{"formula": "F-43m ZnTe containing 2.8×10²⁰ cm⁻³ of In_Zn defects (1.56% of Zn sites)", "case": "neutral dopants in a periodic supercell, lattice constants fixed at the undoped r2SCAN+rVV10 values, without SOC", "xc": "TASK on r2SCAN geometries", "remark": "not checked against measurements; one dopant per cell can't show mixed charge states", "no. of free carriers per dopant (host conduction or valence band)": 0.00}
{"formula": "B-substituted GaN (P63mc, Ga-site dopant fraction 1.39%, dopant density 6.1×10²⁰ cm⁻³)", "case": "neutral dopants in a periodic supercell, undoped r2SCAN lattice parameters, without SOC", "xc": "r2SCAN meta-GGA", "remark": "not checked against measurements", "no. of free carriers per dopant (host conduction or valence band)": 0.00}
{"formula": "Si3Ge (P-4m2) with N on 1.04% of the Si sites (3.8×10²⁰ cm⁻³)", "case": "ordered alloy, periodic array of neutral dopants, site beside 4 Si, at the undoped r2SCAN lattice, site symmetry m, no spin-orbit coupling", "xc": "LAK on r2SCAN geometries", "remark": "not checked against measurements; another form is close in energy, and other methods may prefer it; one dopant per cell can't show mixed charge states", "no. of free carriers per dopant (host conduction or valence band)": 0.00}
{"formula": "Ge-doped Zn2SnO4 (P4122) with 6.25% of the Sn sites substituted (7.7×10²⁰ cm⁻³)", "case": "neutral dopants in a periodic supercell, undoped r2SCAN lattice parameters, without SOC", "xc": "r2SCAN meta-GGA", "remark": "not checked against measurements", "no. of free carriers per dopant (host conduction or valence band)": 0.00}
{"formula": "Pb-doped Si (Fd-3m, 3.9×10²⁰ cm⁻³, 0.781 at.% substitutional Pb)", "case": "neutral dopants in a periodic supercell, undoped r2SCAN lattice parameters, without SOC", "xc": "HSE06 on r2SCAN geometries", "remark": "not checked against measurements", "no. of free carriers per dopant (host conduction or valence band)": 0.00, "theoretical host Eg without dopants [eV]": 1.143, "theoretical HOMO–LUMO gap of the doped supercell over the sampled k-points [eV]": 1.097}
{"formula": "InGaZnO4 in the R3m structure with 2.78% S occupancy of the O positions (dopant density 1.4×10²¹ cm⁻³)", "case": "Ga and Zn separated into different layers, periodic neutral dopants, 1Ga+3Zn neighbor site, undoped r2SCAN lattice parameters, site sym. m, w/o SOC", "xc": "r2SCAN meta-GGA", "remark": "not checked against measurements; another form is close in energy, and other methods may prefer it", "no. of free carriers per dopant (host conduction or valence band)": 0.00}
{"formula": "monoclinic β-Ga2O3 (C2/m) with 4.17% of the Ga atoms replaced by Pb (1.6×10²¹ cm⁻³)", "case": "periodically repeated neutral dopants, site with 6 O neighbors and point symmetry m, r2SCAN lattice constants of the pristine host, no SOC", "xc": "HSE06 on r2SCAN geometries", "remark": "not checked against measurements; another form is close in energy, and other methods may prefer it; one dopant per cell can't show mixed charge states", "no. of free carriers per dopant (host conduction or valence band)": 0.00}
{"formula": "P63mc phase of GaN incorporating 2.7×10²¹ In atoms per cm³ in place of 6.25% of its Ga atoms", "case": "neutral dopants in a periodic supercell, undoped r2SCAN lattice parameters, without SOC", "xc": "LAK on r2SCAN geometries", "remark": "not checked against measurements", "no. of free carriers per dopant (host conduction or valence band)": 0.00}
{"formula": "Zn2SnO4 (P4122), with 12.5% of Zn replaced by Si (3.1 × 10^21 cm^-3)", "case": "neutral dopants periodically arranged on sites of symmetry 1 with 4-fold oxygen coordination, undoped lattice constants from r2SCAN, SOC omitted", "xc": "LAK on r2SCAN geometries", "remark": "not checked against measurements; the host is distorted throughout the cell; one dopant per cell can't show mixed charge states", "no. of free carriers per dopant (host conduction or valence band)": 0.00}
{"formula": "heavily Si-doped diamond (Fd-3m, doping concentration 5.5 × 10²¹ cm⁻³, 3.12% of C lattice sites)", "case": "neutral dopants in a periodic supercell, undoped r2SCAN lattice parameters, without SOC", "xc": "LAK on r2SCAN geometries", "remark": "not checked against measurements", "no. of free carriers per dopant (host conduction or valence band)": 0.00}
{"formula": "2H-WSe2:Re (P63/mmc, [Re] = 5.0×10²⁰ cm⁻³, 3.12% of W sites)", "case": "bulk layered crystal, periodic neutral dopants, undoped r2SCAN+rVV10 lattice, site symmetry mm2, no SOC", "xc": "LAK on r2SCAN+rVV10 geometries", "remark": "not checked against measurements; another form is close in energy, and other methods may prefer it; one dopant per cell can't show mixed charge states", "no. of free carriers per dopant (host conduction or valence band)": 0.00}
{"formula": "α-phase Ga2O3 (space group R-3c) with 6.25% of the Ga atoms replaced by Ti (2.6×10²¹ cm⁻³)", "case": "neutral-dopant supercell, cell held at the pristine r2SCAN lattice, point symmetry 1 at the site, spin-orbit coupling omitted", "xc": "TASK on r2SCAN geometries", "remark": "not checked against measurements; another form is close in energy, and other methods may prefer it; one dopant per cell can't show mixed charge states", "no. of free carriers per dopant (host conduction or valence band)": 0.00}
{"formula": "2H-WSe2 (P63/mmc) with O on 2.08% of the Se sites (6.7×10²⁰ cm⁻³)", "case": "bulk layered crystal, periodic array of neutral dopants, at the undoped r2SCAN+rVV10 lattice, no spin-orbit coupling", "xc": "TASK on r2SCAN+rVV10 geometries", "remark": "not checked against measurements", "no. of free carriers per dopant (host conduction or valence band)": 0.00}
{"formula": "Zr-doped Zn2SnO4 (P4122) with 6.25% of the Sn sites substituted (7.7×10²⁰ cm⁻³)", "case": "neutral dopants in a periodic supercell, undoped r2SCAN lattice parameters, without SOC", "xc": "r2SCAN meta-GGA", "remark": "not checked against measurements", "no. of free carriers per dopant (host conduction or valence band)": 0.00}
{"formula": "GaAs (F-43m) with B on 3.12% of the Ga sites (6.9×10²⁰ cm⁻³)", "case": "periodic array of neutral dopants, at the undoped r2SCAN lattice, no spin-orbit coupling", "xc": "TASK on r2SCAN geometries", "remark": "not checked against measurements", "no. of free carriers per dopant (host conduction or valence band)": 0.00}
{"formula": "3C-SiC (F-43m) with Tl on 6.25% of the C sites (3.0×10²¹ cm⁻³)", "case": "periodic array of neutral dopants, at the undoped r2SCAN lattice, no spin-orbit coupling", "xc": "HSE06 on r2SCAN geometries", "remark": "not checked against measurements; one dopant per cell can't show mixed charge states", "no. of free carriers per dopant (host conduction or valence band)": 0.00}
{"formula": "Zn2SnO4 (P4122), with 12.5% of Sn replaced by Ti (1.5 × 10^21 cm^-3)", "case": "neutral dopants in a periodic supercell, undoped r2SCAN lattice parameters, without SOC", "xc": "TASK on r2SCAN geometries", "remark": "not checked against measurements", "no. of free carriers per dopant (host conduction or valence band)": 0.00}
{"formula": "α-Ga2O3 (R-3c) with Mo on 6.25% of the Ga sites (2.6×10²¹ cm⁻³)", "case": "periodic array of neutral dopants, at the undoped r2SCAN lattice, no spin-orbit coupling", "xc": "r2SCAN meta-GGA", "remark": "not checked against measurements; one dopant per cell can't show mixed charge states", "no. of free carriers per dopant (host conduction or valence band)": 0.00}
{"formula": "P63mc phase of GaN incorporating 2.7×10²¹ Bi atoms per cm³ in place of 6.25% of its N atoms", "case": "neutral dopants in a periodic supercell, undoped r2SCAN lattice parameters, without SOC", "xc": "TASK on r2SCAN geometries", "remark": "not checked against measurements", "no. of free carriers per dopant (host conduction or valence band)": 0.00}
{"formula": "cubic BN (F-43m) with Si on 3.12% of the N sites (2.7×10²¹ cm⁻³)", "case": "periodic array of neutral dopants, at the undoped r2SCAN lattice, site symmetry 3m, no spin-orbit coupling", "xc": "TASK on r2SCAN geometries", "remark": "not checked against measurements; another form is close in energy, and other methods may prefer it; one dopant per cell can't show mixed charge states", "no. of free carriers per dopant (host conduction or valence band)": 0.00}
{"formula": "3C-SiC (F-43m) with Mn on 3.12% of the Si sites (1.5×10²¹ cm⁻³)", "case": "periodic array of neutral dopants, at the undoped r2SCAN lattice, no spin-orbit coupling", "xc": "TASK on r2SCAN geometries", "remark": "not checked against measurements; one dopant per cell can't show mixed charge states", "no. of free carriers per dopant (host conduction or valence band)": 0.00}
{"formula": "Si3Ge (P-4m2) with Sn on 1.04% of the Si sites (3.8×10²⁰ cm⁻³)", "case": "ordered alloy, periodic array of neutral dopants, site beside 2 Si and 2 Ge, at the undoped r2SCAN lattice, site symmetry mm2, no spin-orbit coupling", "xc": "LAK on r2SCAN geometries", "remark": "not checked against measurements; another form is close in energy, and other methods may prefer it", "no. of free carriers per dopant (host conduction or valence band)": 0.00}